Calculated properties

- rutile GeO2 (P4_2/mnm), substitutional Ru impurity at the Ge site (RuGe), charge 0, spin 1, about D2h symmetry, nucleus: O with 3 Ge at 1.88 to 1.91 Å, 3.93 Å from the atom with the most spin, mean of 8 alike: r2SCAN on HSE06 geometries quadrupole coupling eQVzz/h of ¹⁷O 7.82 MHz, net spin on the atom (in its Voronoi cell) 0.004 electrons